Mg6LaSc (P4/mmm, tetragonal) by vdW-DF-cx -> N(E) within ~0.4 eV of EF 0.557 states/eV per atom
Ir2Rh3Co5 (P3m1, trigonal) by rMGGAC -> N(E) within ~0.4 eV of EF 1.032 states/eV per atom, spin polarization near the Fermi level -19.40 %, largest atomic spin magnetic moment 2.210 μB
Sr3Cu2Sn7 (P2/m, monoclinic), neutral Cu vacancy defect, 24-atom supercell by optB88-vdW -> N(E) within ~0.4 eV of EF 0.434 states/eV per atom
ScNi2P2 (P-3m1), neutral P interstitial, 30-atom cell by r²SCAN+rVV10 -> N(E) within ~0.4 eV of EF 0.572 states/eV per atom
MgAu8Al2 (P-1, triclinic), neutral Au vacancy defect (13-fold site), 33-atom supercell by r²SCAN+SOC -> N(E) within ~0.4 eV of EF 0.251 states/eV per atom
MgV2O4 (I4_1/amd, tetragonal), substitutional Nb impurity at the vanadium site, substituted fraction x = 1/8 by GGA-PBEsol -> N(E) within ~0.4 eV of EF 0.530 states/eV per atom, spin polarization near the Fermi level 5.79 %, total magnetic moment per cell 1.722 μB, largest atomic spin magnetic moment 1.662 μB
ScPdZn4 (F-43m, cubic), neutral Sc vacancy defect, 24-atom supercell by GGA-PBEsol (remark: doubtful) -> N(E) within ~0.4 eV of EF 0.451 states/eV per atom
RuPt4Pd (P4/mmm, tetragonal), neutral Pd vacancy defect, 54-atom supercell by GGA-PBEsol -> N(E) within ~0.4 eV of EF 1.282 states/eV per atom
Cu2Al5 (R-3m), Sn substituting for Al (next to 12 Al), 1 in 35 by HSE06 -> N(E) within ~0.4 eV of EF 0.299 states/eV per atom
TiWCN (P3, trigonal), neutral Ti vacancy defect (site 1 of 3), 36-atom supercell by GGA-PBEsol -> N(E) within ~0.4 eV of EF 0.351 states/eV per atom
Fe2Co3Cu3 (P-4m2, tetragonal) by LDA -> N(E) within ~0.4 eV of EF 0.848 states/eV per atom, spin polarization near the Fermi level -51.40 %, largest atomic spin magnetic moment 2.545 μB
Co4Pt5Cu (P4/mmm, tetragonal), substitutional Fe impurity at the Co site (site 2 of 2), doped with 25% iron by AM05 -> N(E) within ~0.4 eV of EF 1.011 states/eV per atom, spin polarization near the Fermi level -44.14 %, total magnetic moment per cell 10.06 μB, largest atomic spin magnetic moment 2.819 μB
Ag5Al7 (Pm, monoclinic) by r²SCAN+rVV10+SOC -> N(E) within ~0.4 eV of EF 0.257 states/eV per atom
SrGa2Al6 (P4/mmm, tetragonal), neutral Al vacancy defect (site 3 of 3), 36-atom supercell by WC (remark: doubtful) -> N(E) within ~0.4 eV of EF 0.402 states/eV per atom
orthorhombic La2CoO4 (Cmce), neutral O vacancy (6-fold site), 28-atom cell by BEEF-vdW -> N(E) within ~0.4 eV of EF 0.303 states/eV per atom, spin polarization near the Fermi level -73.41 %, total magnetic moment per cell 8.002 μB, largest atomic spin magnetic moment 1.972 μB
Zr4FeNi (I422, tetragonal), substitutional Cu impurity at the Ni site, substituted fraction x = 1/4 by r²SCAN-L -> N(E) within ~0.4 eV of EF 1.169 states/eV per atom
Ti2N (P-3m1), neutral N vacancy, 27-atom cell by r²SCAN -> N(E) within ~0.4 eV of EF 0.760 states/eV per atom
Mg2Zn3Al (R-3m, rhombohedral), substitutional Li impurity at the Zn site, substituted fraction x = 1/12 by optPBE-vdW -> N(E) within ~0.4 eV of EF 0.334 states/eV per atom
La2Fe2GeSi (P4mm, tetragonal) by vdW-DF-C09 -> N(E) within ~0.4 eV of EF 0.917 states/eV per atom
Fe15Co (Pm-3m, cubic) by GGA-PBEsol -> N(E) within ~0.4 eV of EF 0.904 states/eV per atom, spin polarization near the Fermi level 28.98 %, largest atomic spin magnetic moment 2.268 μB
CaAl3Ge (P1, triclinic), substitutional Y impurity at the Ca site, substituted fraction x = 1/5 by HSE06 -> N(E) within ~0.4 eV of EF 0.327 states/eV per atom
CoNi2Cu5 (Pm, monoclinic), neutral Ni antisite on the Co site, 32-atom supercell by HSEsol -> N(E) within ~0.4 eV of EF 0.255 states/eV per atom, spin polarization near the Fermi level -16.23 %, total magnetic moment per cell 13.17 μB, largest atomic spin magnetic moment 2.199 μB
TiWCoPt (Pmmm), Ta substituting for Ti, 1 in 8 by HSEsol -> N(E) within ~0.4 eV of EF 0.583 states/eV per atom
LaYCo2 (C2), Zn substituting for Co (site 1 of 2), 1 in 14 by GGA-PBEsol (remark: doubtful: it relaxed to a cell whose proportions differ from the given one's by over 8%) -> N(E) within ~0.4 eV of EF 1.088 states/eV per atom
La4O (Pm-3m), F substituting for O, 25% F by WC -> N(E) within ~0.4 eV of EF 1.152 states/eV per atom
1T-SiTe2 (P-3m1, trigonal) by r²SCAN -> N(E) within ~0.4 eV of EF 0.406 states/eV per atom
6R-TaSe2 (R3m, rhombohedral) by optB88-vdW -> N(E) within ~0.4 eV of EF 0.558 states/eV per atom
NbRu3Si2 (P4/mmm, tetragonal), substitutional Mn impurity at the Ru site (13-fold site), substituted fraction x = 1/12 by rev-vdW-DF2 -> N(E) within ~0.4 eV of EF 0.569 states/eV per atom
keithconnite (Pd20Te7), substitutional Cd impurity at the Pd site (site 3 of 4), substituted fraction x = 1/20 by HSE06 -> N(E) within ~0.4 eV of EF 0.331 states/eV per atom
Y2Pt3PdGe4 (P-4m2, tetragonal) by r²SCAN -> N(E) within ~0.4 eV of EF 0.455 states/eV per atom
MnFe6Pt2Ni (P4mm) by r²SCAN -> N(E) within ~0.4 eV of EF 0.687 states/eV per atom, spin polarization near the Fermi level -11.63 %, largest atomic spin magnetic moment 3.158 μB
TaW3Se6Te2 (P-6m2), Nb substituting for W (next to 3 Se and 3 Te), 1 in 9 by rev-vdW-DF2 -> N(E) within ~0.4 eV of EF 0.364 states/eV per atom